According to DFT-PBEsol, a (0001)-oriented Fe6Ge4Mg surface (R-3m) (19.5 Å thick layer) has a density of electronic states g(E) within roughly 0.2 eV on either side of the Fermi level of 0.883 states/eV per atom, a spin polarization ratio near the Fermi energy of -42.99 % and a largest on-site spin moment of 1.925 μ_B.
At the DFT-PBEsol level, Zn at the Cd position (Zn_Cd) in a sheet of Br2Cd (1 in every 12 substituted) shows an electron affinity of 3.83 eV.
At the HSE06@PBE level, ordered Mg0.5Zn0.5S0.5Se0.5 (R3m) shows a computed smallest direct gap of 2.946 eV.
At the DFT-HSE06 level, anti-K2NiF4-type As2Ca4O shows a computed E_g of 1.97 eV.
At the DFT-r2SCAN level, B4HfTa (P6/mmm) shows a length of lattice vector a of 3.114 Å and a c of 6.763 Å.
At the DFT-PBEsol level, Li at the Cu position (Li_Cu) (site 6 of 7) in Cu7Pt5 (P3m1) (4.76% Li doping) shows a density of electronic states g(E) within roughly 0.4 eV on either side of the Fermi level of 0.517 states/eV per atom.
At the DFT-r2SCAN level, a neutral Pd vacancy (site 3 of 4) in Sr3YPd8 (Cm) (36-atom cell) shows a density of electronic states g(E) within roughly 0.4 eV on either side of the Fermi level of 0.451 states/eV per atom.
At the DFT-PBEsol level, a (100)-oriented Al2BaSn2 surface (P4/nmm) (7.6 Å thick layer) shows a workfunction of 3.71 eV.
At the DFT-HSE06 level, Si at the In position (Si_In) (next to 1 As and 3 Sb) in ordered In0.6Ga0.4As0.2Sb0.8 (P1) (1 in every 9 substituted) shows a computed gap between the highest occupied and lowest unoccupied levels of 0.000 eV.
At the HSE12 level, the (110) surface of Mn2Ag2AsS6 (C2/m) (15.2 Å film) (remark: not the ground state) shows a computed E_g of 0.00 eV.
According to PET-MAD-S 1.6 (machine-learned potential), neutral antisite Ga on the Zn sublattice (Ga_Zn) (site 2 of 2) in GaO4Zn3 (I-42m) (vs. pure elements, 32 atoms/cell) has an energy of formation of 1.01 eV.
According to BEEF-vdW, a (110)-oriented Mo3Ta5 surface (P4/mmm) (11.4 Å thick layer) has a density of electronic states g(E) within roughly 0.2 eV on either side of the Fermi level of 0.802 states/eV per atom.
According to DFT-PBEsol, Zr at the Hf position (Zr_Hf) (next to 6 Fe, 6 Hf and 2 Rh) in Fe5Hf6Rh (C2/m) (1 in every 12 substituted) has a density of electronic states g(E) within roughly 0.4 eV on either side of the Fermi level of 0.660 states/eV per atom, a spin polarization ratio near the Fermi energy of 22.55 %, a total spin magnetic moment of the cell of 1.886 μ_B and a largest on-site spin moment of 0.350 μ_B.
At the DFT-HSE06 level, V substituting for U in K2UO4 (I4/mmm) (1 in 5) shows a computed largest E_g near the Fermi energy of 2.930 eV, a computed gap between the highest occupied and lowest unoccupied levels of 0.521 eV, a total spin magnetic moment of the cell of 1 μ_B and a largest on-site spin moment of 0.288 μ_B.
At the BEEF-vdW level, AlCuGa4 (I4/mcm) shows a density of electronic states g(E) within roughly 0.4 eV on either side of the Fermi level of 0.308 states/eV per atom.
At the HISS level, a (100)-oriented AuTa5 surface (Cmmm) (3.4 Å thick layer) shows a workfunction of 3.74 eV.